rutile nickelous fluoride, at a temperature of 300 K by r2SCAN+U -> lattice thermal conductivity 19 W/(m K), κL (isotopically pure) 19 W/(m K), κ_lat (grain size 100 nm) 13 W/(m K), lattice thermal diffusivity 6.0 mm²/s, volumetric heat capacity at constant volume 3.11 MJ/(m³ K), mode-heat-capacity-weighted average anharmonic linewidth as a percentage of frequency 1.3